First-principles data

Task: estimate the r²SCAN ΔSCF on r²SCAN+rVV10 geometries result for a Si atom (in a molecule with no bond to the surface; bonded to O and 3 C) of intact adsorbed SiMe3(OMe) on hydroxylated α-Al2O3(0001), with 15.3 bridging OH per nm² (coverage 0.73 per nm²) (remark: not checked against measurements).
Answer: core-level Si 2p3/2 binding-energy shift (relative to Si bonded to O and 3 C in gaseous SiMe3(OMe)) -0.55 eV, initial-state part of the Si 2p3/2 shift (relative to Si bonded to O and 3 C in gaseous SiMe3(OMe)) 0.22 eV and final-state (screening) part of the Si 2p3/2 shift (relative to Si bonded to O and 3 C in gaseous SiMe3(OMe)) -0.77 eV

Q: What does PBE0-D3(BJ)/SMD//B3LYP-D4 give for the splitting of the Si–Si bond of the SiGe model cluster SiF3-Si(SiH3)2GeH3 in water with OH⁻ as the etching species (3 further explicit waters, etchant at 1 mol/L, an alternative to the lowest path found, associative path) (remark: this method missed its lab check; rough, as a constrained structure stands in for a saddle)?
A: The Gibbs free energy barrier at 25 °C (largest rise from the reactants or any preceding minimum) is 41.8 kJ/mol.

Q: What does G0W0@ωB97X-D3(BJ)//ωB97X-D3(BJ) give for gaseous GaHMe (name: hydrido(methyl)gallium) (remark: not checked against measurements)?
A: The EB of occupied level 1 (numbered from the HOMO, degenerate levels grouped) is 7.5 eV, the EB of occupied level 2 (numbered from the HOMO, degenerate levels grouped) is 10.2 eV, the EB of occupied level 3 (numbered from the HOMO, degenerate levels grouped) is 10.8 eV, the EB of occupied level 4 (numbered from the HOMO, degenerate levels grouped) is 13.8 eV, the EB of occupied level 5 (numbered from the HOMO, degenerate levels grouped) is 14.1 eV and the EB of occupied level 6 (numbered from the HOMO, degenerate levels grouped) is 14.2 eV.

Q: What does r²SCAN+rVV10//rev-vdW-DF2 give for the reaction CH2NH* → CH2* + NH* on Al/Cu-terminated η2-CuAl(001) (axes b < c < a) (remark: the same calculation in rev-vdW-DF2 missed its lab check)?
A: The forward barrier Ea,fwd, referenced to the adsorbed reactant is 1.81 eV and the apparent activation energy relative to the gas-phase reactant is -0.39 eV.

Task: estimate the rev-vdW-DF2 result for CH2 adsorbed on Ru(0001) precovered with 1.9 chd per nm² (1.59 nm² cell, chd: 1,3-cyclohexadiene).
Answer: Bader net charge Q_ads -0.51 e, adsorption-induced work function shift Δφ -0.10 eV and maximum harmonic vibrational wavenumber of the adsorbate 2941 1/cm

Task: estimate the DD-RSH-CAM + a hydrogenic model with r²SCAN's band mass result for the boron interstitial in rhombohedral bismuth triselenide (remark: a lower state may be missing; spin-orbit coupling matters here, and is left out; this method missed its lab check).
Answer: (1+/0) CTL above the VBM 0.75 eV and (1+/0) CTL below the CBM 0.00 eV

Q: What does HISS give for O_i near the interfaces of HfO2 with a SiO2 interlayer on Si(110) (4.0 Å into the amorphous HfO2 from interface 3, the second interface of SiO2 with HfO2, bonded to 2 Hf + 1 O at charge 0, bonded to 3 Hf at charge -2) (remark: one site in one model; one charge is only metastable; the defect moves or rebonds away from this site; its depth differs with its charge; the same calculation in HSE06 missed its lab check)?
A: The 0/-2 CTL with respect to the VBM of Si is -1.34 eV.

Q: What does r²SCAN give for an O atom (bonded to 3 In; 3.23 Å from the defect) at an O vacancy holding one H (charge +1; as H on metal; the missing O was bonded to 4 In; nearest metals In at 2.0 Å, In at 2.0 Å, In at 2.3 Å, In at 3.6 Å and In at 3.6 Å) in amorphous mixed oxide of indium, gallium and zinc in the atomic proportions 5:1:3 (remark: such values missed their lab check; a learned potential made the glass)?
A: The electric quadrupole coupling constant C_Q of the O-17 nucleus is 5.10 MHz and the asymmetry parameter η of the electric field gradient tensor is 0.51.